Calculated properties

1. rhombohedral SnZnBr6 in R-3: PBEsol D_calc 5.037 g/cm3, mean nearest-neighbour distance 2.609 angstrom, lattice parameter along the a axis 6.538 angstrom, c lattice constant 17.73 angstrom, avg. NN distance at the Br site (2 neighbors) 2.625 angstrom
2. orthorhombic Al3As2Sb in Immm: r2SCAN D_calc 4.883 g/cm3, mean nearest-neighbour distance 2.600 angstrom, lattice parameter along the a axis 3.724 angstrom, b-axis length 5.457 angstrom, c lattice constant 11.80 angstrom, avg. NN distance at the Al site (6 neighbors) 2.722 angstrom